Calculations on the (0001) surface of IrZn2Ge (P63/mmc) (12.3 Å film) with LDA+SOC yield a surface energy σ of 1.3 J m⁻². Calculations on the (10-10) surface of CrIr2 (P-62m) (18.5 Å film) with DFT-PBEsol yield a surface energy σ of 3.0 J m⁻². With DFT-PBEsol, we obtain for the (010) surface of SrLaCuSe3 (P21/m) (8.2 Å film) a surface energy σ of 0.7 J m⁻². Calculations on Ni₂ScGe₂ (100) (I4/mmm) (5.8 Å film) with DFT-PBEsol yield a surface energy σ of 1.8 J m⁻². With BEEF-vdW, we obtain for Pd₂Te₂SeS (100) (P2₁) (6.1 Å film) (remark: doubtful: it includes the strain energy of another functional's geometry) a surface energy σ of 0.2 J m⁻². Calculations on the (001) surface of Ca3Ir4Sn4 (I-43m) (8.0 Å film) with DFT (r2SCAN) yield a surface energy σ of 1.4 J m⁻². Calculations on Bi₂SSe₂ (010) (Pnma) (8.1 Å film) with DFT-PBEsol yield a surface energy σ of 0.4 J m⁻². Calculations on a (100)-oriented surface of EuC₂ (europium dicarbide) (I4/mmm) (7.6 Å film) with DFT (r2SCAN) yield a surface energy σ of 1.0 J m⁻². Calculations on Pd₈Mg (110) (I4/mmm) (11.7 Å film) with SCAN+rVV10 (remark: doubtful: it includes the strain energy of another functional's geometry) yield a surface energy σ of 2.0 J m⁻². With BLYP, we obtain for Al₃CuAg (11-20) (P-3m1) (8.4 Å film) (remark: doubtful: it includes the strain energy of another functional's geometry) a surface energy σ of 0.3 J m⁻². Calculations on Fe₄Mn (0001) (R-3m) (4.0 Å film) with MEAM (force field) yield a surface energy σ of 2.5 J m⁻². Calculations on the (110) surface of TaNb2Al (P4/mmm) (4.8 Å film) with rev-vdW-DF2 (remark: doubtful: it includes the strain energy of another functional's geometry) yield a surface energy σ of 2.3 J m⁻².